Simulation summary

Crystal & Symmetry & Case & Theory & Remark & Result \\
\hline
clean h-La2O3(0001) surface & - & Cl atom (bonded to 3 La of the surface) of reacted SiMe3Cl (split into C3H9Si (on O) and Cl (on La)), coverage 0.83 per nm² & PBEsol ΔSCF on r2SCAN+rVV10 geometries & not checked against measurements; other products may be lower; a little less sure, as it converged slowly & shift in chlorine 2p3/2 binding energy from that of chlorine bonded to silicon in trimethylchlorosilane (TMCS) vapor -2.89 eV \\
α-quartz silica & P3221, trigonal & silicon-site hafnium adjacent to an oxygen interstitial, charge +2, spin 1, about C1 symmetry & r2SCAN on HSE06 geometries & such values missed their lab check; not corrected for spin contamination & spin-spin dipolar zero-field splitting parameter D 56935 MHz; magnitude of the spin-spin contribution to the fine-structure parameter E 232 MHz \\
diffusion of the interstitial F along the coincidence interface of Si-terminated CoSi2(111) with β-Si3N4(0001) & - & matched at 4:1 surface cells, rotated by 0°, Si3N4 strained by -1.2% and -1.2% & RPBE & the same calculation in r2SCAN missed its lab check; an idealized interface; depends on the coverage, as the cell is narrow & migration barrier Em, [-101] direction 1.31 eV; migration barrier Em, [1-21] direction 1.31 eV \\
the reaction CF3CHO* → CF3CO* + H* on Ir(111) precovered with 3.9 N per nm² & - & 1.03 nm² cell & optB88-vdW//rev-vdW-DF2 & the same calculation in rev-vdW-DF2 missed its lab check on clean surfaces' barriers; any barrier to entering the layer is left out & transition-state energy relative to the gas-phase reactant -0.58 eV \\
fluorinated monoclinic ZrO2(-111), with 18.0 F per nm² & - & reaction Zr* + 4 F* + 2 CH3CN(g) → Zr vacancy + ZrF4(CH3CN)2(g) at a top Zr atom (originally bonded to 6 F; already out on the surface, 6.4 Å from its lattice site), in a rebuilt form of the surface, 1.33 nm² cell & HSE06-D3(BJ)//r2SCAN+rVV10 & not checked against measurements; the surface has many rebuilt forms, and lower ones may exist; the surface is metastable, as it has a lower form & overall reaction energy per atom removed 1.27 eV \\
α-alumina & R-3c, rhombohedral & aluminum-site calcium adjacent to oxygen-site chlorine, charge +1, spin 1/2, about C1 symmetry, nucleus: Al with 6 O at 1.78 to 2.22 Å, 2.22 Å from the atom with the most spin & PBEsol on HSE06 geometries & the isotropic part lacks core polarization & isotropic hyperfine parameter a for ²⁷Al -13.9 MHz; b(²⁷Al) = (A∥ − A_iso)/2 0.00 MHz \\
reaction MoO2(acac)2* → MoO2(acac)* + acac* on Mo(110) precovered with 9.1 CO per nm² & - & 1.75 nm² cell, acac: acetylacetonate & harmonic transition-state theory on optB88-vdW//rev-vdW-DF2 & the same calculation in rev-vdW-DF2 missed its lab check on clean surfaces' barriers; DFT didn't follow the whole path; may be too fast, as any rise to the separated fragments isn't counted & log10 k_fwd (s⁻¹) at 200 °C -1.5; log10 k_fwd (s⁻¹) at 300 °C 1.1; log10 k_fwd (s⁻¹) at 400 °C 3.0; log10 of the reactive uptake coefficient at 300 °C, excluding site blocking by the layer 0.0 \\
product complex of the vapor-phase ligand redistribution SiF3CH3 + Al(CH3)3 → SiF2(CH3)2 + Al(CH3)2F & - & singlet & ωB97X-D3(BJ) & - & molar entropy at 298 K and 1 bar referenced to the isolated reactants -154.4 J/(mol K); internuclear distance R(F–Al) of the additional bond between the two reactant fragments 2.01 Å; MBO of the extra F–Al bond between the two reactants 0.33; sum of Hirshfeld charges on the atoms of the first reactant -0.08 e \\